Task: estimate the r2SCAN+rVV10 result for the coincidence interface of Ru(0001) with two sheets of graphene (coincidence lattice of 13:16 surface meshes, azimuthal rotation 13.9°, graphene strained by -1% and -1%) (remark: not checked against measurements; an idealized interface; a lower structure may exist; its electronic or magnetic state is unsure).
Answer: work of separation between the interfacial Ru layer and the rest of the Ru 6.76 J/m²